Calculations on a random alloy of Ni0.5Mn0.5TiO3 (R-3) with r2SCAN+U yield a mean nearest neighbour distances (Ni–O) of 2.10 Å and a mean nearest neighbour distances (Mn–O) of 2.17 Å.

Calculations on trigonal HfGa₂Br₆ (#162) with r2SCAN+rVV10 yield an energy above hull of 54 meV/atom, a cohesive energy of 3.50 eV/atom, a density of 4.52 g/cm³ and a formation energy with spin-orbit coupling of -1.093 eV/atom.